First-principles data

As measured, FeCo (Pm-3m) has a density of 8.23 g/cm³ (wairauite, calculated from X-ray cell). B2 FeCo [Pm-3m] was studied in BEEF-vdW, where its crystallographic density D$_{x}$ equals 8.11 g/cc, its energy relative to competing phases equals -10 meV atom⁻¹ and its DOS at E$_{F}$ equals 0.64 per eV per atom.

triclinic Mg$_{3}$LuCaLiN$_{4}$ [P1, No. 1] was studied in DFT (r2SCAN), where its crystallographic density D$_{x}$ equals 4.75 g/cc and its cohesive energy E$_{c}$ equals 4.31 eV per atom.